{"compound": "MgZrPt2Bi2", "space_group": "I-42d", "method": "r²SCAN", "square root of the per-axis mean-square displacement (MSD) of Mg at 0 K [Å]": 0.061, "square root of the per-axis mean-square displacement (MSD) of Zr at 0 K [Å]": 0.035, "square root of the per-axis mean-square displacement (MSD) of Pt at 0 K [Å]": 0.031, "square root of the per-axis mean-square displacement (MSD) of Bi at 0 K [Å]": 0.030}
{"compound": "In₅Ti₂", "space_group": "P4/mbm, no. 127", "method": "r²SCAN", "square root of the per-axis mean-square displacement (MSD) of Ti at 0 K [Å]": 0.045, "square root of the per-axis mean-square displacement (MSD) of In at 0 K [Å]": 0.039}
{"compound": "LaOBr", "space_group": "P4/nmm, no. 129", "method": "r²SCAN", "square root of the per-axis mean-square displacement (MSD) of La at 0 K [Å]": 0.034, "square root of the per-axis mean-square displacement (MSD) of O at 0 K [Å]": 0.057, "square root of the per-axis mean-square displacement (MSD) of Br at 0 K [Å]": 0.048}
{"compound": "NiCa₄O₆", "space_group": "R3̄c, no. 167", "method": "r2SCAN+U", "square root of the per-axis mean-square displacement (MSD) of Ca at 0 K [Å]": 0.046, "square root of the per-axis mean-square displacement (MSD) of Ni at 0 K [Å]": 0.033, "square root of the per-axis mean-square displacement (MSD) of O at 0 K [Å]": 0.055}
{"compound": "BiAgBa₃O₆", "space_group": "R3̄c, no. 167", "method": "r²SCAN", "square root of the per-axis mean-square displacement (MSD) of Ag at 0 K [Å]": 0.054, "square root of the per-axis mean-square displacement (MSD) of Ba at 0 K [Å]": 0.037, "square root of the per-axis mean-square displacement (MSD) of Bi at 0 K [Å]": 0.028, "square root of the per-axis mean-square displacement (MSD) of O at 0 K [Å]": 0.065}
{"compound": "RuCoBi₂O₈", "space_group": "Cmmm, no. 65", "method": "r2SCAN+U", "square root of the per-axis mean-square displacement (MSD) of Bi at 0 K [Å]": 0.028, "square root of the per-axis mean-square displacement (MSD) of Co at 0 K [Å]": 0.040, "square root of the per-axis mean-square displacement (MSD) of Ru at 0 K [Å]": 0.030, "square root of the per-axis mean-square displacement (MSD) of O at 0 K [Å]": 0.058}
{"compound": "Ta4Ni2N", "space_group": "Fd-3m", "method": "r²SCAN", "square root of the per-axis mean-square displacement (MSD) of Ta at 0 K [Å]": 0.027, "square root of the per-axis mean-square displacement (MSD) of Ni at 0 K [Å]": 0.039, "square root of the per-axis mean-square displacement (MSD) of N at 0 K [Å]": 0.048}
{"compound": "beta-Sr₂SiO₄", "space_group": "P2₁/c, no. 14", "method": "r²SCAN", "square root of the per-axis mean-square displacement (MSD) of Sr at 0 K [Å]": 0.041, "square root of the per-axis mean-square displacement (MSD) of Si at 0 K [Å]": 0.041, "square root of the per-axis mean-square displacement (MSD) of O at 0 K [Å]": 0.061}